Calculated properties

DFT-r2SCAN gives a neutral Al vacancy (next to 2 Al) in Ca5Al4 in C2/m (36-atom cell) a density of states within about 0.4 eV of the Fermi level of 0.631 states/eV per atom.
DFT-HSE06 predicts that Fr$_{2}$AlSb$_{2}$ in C2/c, monoclinic has a density of states within about 0.4 eV of the Fermi level of 0.704 states/eV per atom.
HISS predicts that neutral $\mathrm{Vac_{Ta}}$ (site 1 of 2) in ZrTa$_{3}$C$_{4}$ in I4/mmm, tetragonal (40-atom cell) has a density of states within about 0.4 eV of the Fermi level of 0.189 states/eV per atom.
DFT-r2SCAN gives Cr8Ni in C2/m a density of states within about 0.4 eV of the Fermi level of 1.068 states/eV per atom.
r2SCAN+D3(BJ) predicts that ZnC in P-3m1, trigonal (remark: doubtful) has a density of states within about 0.4 eV of the Fermi level of 0.177 states/eV per atom.
r2SCAN+SOC gives V2CuPtPd12 in I4/mmm a density of states within about 0.4 eV of the Fermi level of 0.920 states/eV per atom.
DFT-r2SCAN predicts that $\mathrm{P_{As}}$ in Ca$_{2}$ZnNAs in P4/mmm, tetragonal (12.5% P) has a density of states within about 0.4 eV of the Fermi level of 0.089 states/eV per atom.
DFT-PBEsol predicts that neutral $\mathrm{Vac_{N}}$ in Zr$_{8}$C$_{4}$N$_{3}$O in R-3m, rhombohedral (32-atom cell) has a density of states within about 0.4 eV of the Fermi level of 0.273 states/eV per atom.
DFT-HSE06 gives neutral $\mathrm{Hf_{Al}}$ in Ti$_{2}$Al$_{2}$Hf$_{2}$C$_{5}$ in R-3m, rhombohedral (33-atom cell) a density of states within about 0.4 eV of the Fermi level of 0.242 states/eV per atom.
HSE12 predicts that a neutral In vacancy in Mg3Ir2RhIn3 in P-62m (27-atom cell) has a density of states within about 0.4 eV of the Fermi level of 0.306 states/eV per atom.
DFT (LDA) predicts that In2Al2SeS3 in Cm has a density of states within about 0.4 eV of the Fermi level of 0.086 states/eV per atom.
DFT-HSE06 gives $\mathrm{Co_{Ir}}$ in IrSn in P-3m1, trigonal (1 in 18) a density of states within about 0.4 eV of the Fermi level of 0.321 states/eV per atom.
DFT-PBEsol gives neutral $\mathrm{Sn_{Au}}$ in AuSnSb in F-43m, cubic (24-atom cell) a density of states within about 0.4 eV of the Fermi level of 0.359 states/eV per atom.
DFT-PBEsol predicts that FeCo$_{2}$PtN in P4/mmm, tetragonal has a density of states within about 0.4 eV of the Fermi level of 0.950 states/eV per atom, a spin polarisation near the Fermi level of -52.34 % and a largest spin moment on one atom of 2.473 μB.
DFT-HSE06 gives $\mathrm{Al_{In}}$ (site 1 of 3) in Ag$_{2}$In in P-6m2, hexagonal (1 in 16) (remark: doubtful) a density of states within about 0.4 eV of the Fermi level of 0.218 states/eV per atom.
r2SCAN+D3(BJ) predicts that neutral $\mathrm{Cu_{Ru}}$ in Ru$_{2}$CuO$_{6}$ in P4$_{2}$/mnm, tetragonal (36-atom cell) has a density of states within about 0.4 eV of the Fermi level of 0.568 states/eV per atom.
rMS-RPBEl predicts that Ta substituting for W in LuWO4 in P2/c (1 in 4) has a density of states within about 0.4 eV of the Fermi level of 0.371 states/eV per atom.
DFT-PBEsol predicts that Y$_{6}$AsBi$_{5}$ in C2/m, monoclinic has a density of states within about 0.4 eV of the Fermi level of 0.185 states/eV per atom.
r2SCAN+SOC gives a neutral N vacancy (next to 6 Ti) in Ti4NbCN4 in I4/mmm (50-atom cell) a density of states within about 0.4 eV of the Fermi level of 0.407 states/eV per atom.
MS-PBEl gives Zn substituting for Ag in BaMg2AgIn in I4mm (20% Zn) a density of states within about 0.4 eV of the Fermi level of 0.687 states/eV per atom.
optPBE-vdW predicts that Au substituting for Ag (site 2 of 5) in SrLaAg10 in Pmmm (1 in 20) has a density of states within about 0.4 eV of the Fermi level of 0.512 states/eV per atom.
DFT-PBEsol predicts that As substituting for N in Sc3InN2 in P63/mmc (1 in 12) (remark: doubtful) has a density of states within about 0.4 eV of the Fermi level of 0.359 states/eV per atom.
rev-vdW-DF2 gives Ti$_{5}$Al$_{2}$C$_{3}$ MAX phase a density of states within about 0.4 eV of the Fermi level of 0.359 states/eV per atom.
DFT (LDA) predicts that LaY3LuP5 in Cm has a density of states within about 0.4 eV of the Fermi level of 0.140 states/eV per atom.
DFT-HSE06 gives Ca$_{8}$PtIn$_{2}$ in P-1, triclinic a density of states within about 0.4 eV of the Fermi level of 0.576 states/eV per atom.
r2SCAN+SOC predicts that Ag$_{3}$GeS$_{4}$ in I-42m, tetragonal has a density of states within about 0.4 eV of the Fermi level of 0.530 states/eV per atom.
r2SCAN+SOC predicts that Ba3Pt7B2 in C2/m has a density of states within about 0.4 eV of the Fermi level of 0.273 states/eV per atom.
DFT-HSE06 gives $\mathrm{Ir_{Si}}$ in Hf$_{3}$Si$_{2}$ in P4/mbm, tetragonal (1 in 12) a density of states within about 0.4 eV of the Fermi level of 0.515 states/eV per atom.
DFT-r2SCAN gives $\mathrm{Au_{Pt}}$ (site 1 of 4) in Pt$_{2}$Ag in P3, trigonal (1 in 24) a density of states within about 0.4 eV of the Fermi level of 0.771 states/eV per atom.
TM gives Au$_{8}$Ag$_{3}$In$_{2}$ in Cmmm, orthorhombic a density of states within about 0.4 eV of the Fermi level of 0.308 states/eV per atom.
HISS gives $\mathrm{P_{Sb}}$ in SnSbTe$_{3}$ in P2$_{1}$/m, monoclinic (1 in 8) a density of states within about 0.4 eV of the Fermi level of 0.333 states/eV per atom.
mBEEF gives TaWMo2N4 in C2 a density of states within about 0.4 eV of the Fermi level of 0.503 states/eV per atom.